DFT results

According to DFT-r2SCAN, NaLiZnS2 in #156 has a net magnetic moment of 0.00 μB per atom.
At the r2SCAN+rVV10 level, PtBe12 in #139 shows a net magnetic moment of 0.00 μB per atom.
At the DFT-r2SCAN level, B1 magnesium oxide shows a net magnetic moment of 0.00 μB per atom.
At the rev-vdW-DF2 level, Nb2NCl2 in #166 shows a net magnetic moment of 0.00 μB per atom.
At the DFT-r2SCAN level, NaCl (sodium chloride) in #216 shows a net magnetic moment of 0.00 μB per atom.
According to DFT-r2SCAN, Li3NbO4 (lithium orthoniobate) in #215 has a net magnetic moment of 0.00 μB per atom.
At the DFT-r2SCAN level, LiGaRh4O8 in #216 shows a net magnetic moment of 0.00 μB per atom.
According to DFT-r2SCAN, CoZrTa3Se4 in Pbam has a net magnetic moment of 0.00 μB per atom.
At the r2SCAN+rVV10 level, KMgBi in P4/nmm shows a net magnetic moment of 0.00 μB per atom.
At the DFT-PBEsol level, NaSbTe2 in R-3m shows a net magnetic moment of 0.00 μB per atom.
At the DFT-r2SCAN level, SrLaNi4P4 in #123 shows a net magnetic moment of 0.00 μB per atom.
According to r2SCAN+rVV10, BiOAt in #129 has a net magnetic moment of 0.00 μB per atom.
At the r2SCAN+rVV10 level, K3ZnH5 in #140 shows a net magnetic moment of 0.00 μB per atom.
According to vdW-DF-cx, SnPo in #62 has a net magnetic moment of 0.00 μB per atom.
According to r2SCAN+rVV10, NaSrAsTe3 in #1 has a net magnetic moment of 0.00 μB per atom.
At the DFT-r2SCAN level, Mg3Pd4As4 in #215 shows a net magnetic moment of 0.00 μB per atom.
At the r2SCAN+U level, trirutile LiZnCrF6 in #102 (remark: the magnetic order is undecided) shows a net magnetic moment of 0.33 μB per atom.
According to DFT-r2SCAN, RbTi2NbBi4 in #12 has a net magnetic moment of 0.00 μB per atom.
According to r2SCAN+rVV10, K2TaMo5S6 in #6 has a net magnetic moment of 0.00 μB per atom.
At the DFT-r2SCAN level, ReRuB2 in Imm2 shows a net magnetic moment of 0.00 μB per atom.
According to DFT-r2SCAN, LiSc2Ir in #123 has a net magnetic moment of 0.00 μB per atom.
According to r2SCAN+rVV10, NaSc4Se5 in #160 has a net magnetic moment of 0.00 μB per atom.
According to DFT-r2SCAN, La2SeF4 in #166 has a net magnetic moment of 0.00 μB per atom.
According to DFT-r2SCAN, LiRaP in P63/mmc has a net magnetic moment of 0.00 μB per atom.
At the DFT-PBEsol level, CaLaN2H in #186 shows a net magnetic moment of 0.00 μB per atom.
According to r2SCAN+rVV10, Rb2(N3)(OCN) in #42 has a net magnetic moment of 0.00 μB per atom.
According to DFT-r2SCAN, C11b Zr2Cu has a net magnetic moment of 0.00 μB per atom.
According to DFT-r2SCAN, Li2MoO4 (lithium molybdate) in #82 has a net magnetic moment of 0.00 μB per atom.
At the DFT-r2SCAN level, Sr2CaPbO4 in #42 shows a net magnetic moment of 0.00 μB per atom.
According to DFT-r2SCAN, ScTiTaO6 in #14 has a net magnetic moment of 0.00 μB per atom.
According to r2SCAN+rVV10, NaAg2BiF6 in #225 has a net magnetic moment of 0.00 μB per atom.
At the r2SCAN+rVV10 level, LiInI in #139 shows a net magnetic moment of 0.00 μB per atom.